Simulation summary

B1 SrTe, at 2 GPa by DFT (PBEsol) -> orientationally averaged effective hole mass (harmonic average) 0.317 m₀, G_VRH 24.26 GPa, VRH Young's modulus 61.54 GPa, elastic stiffness c11 109.3 GPa, elastic stiffness c12 11.82 GPa
rock salt FNa (Fm-3m), at 4.5 GPa by GW (G0W0 from PBE) -> calculated lowest direct bandgap 11.22 eV; vs measured: FNa (Fm-3m) at ambient pressure: band gap 11.5 eV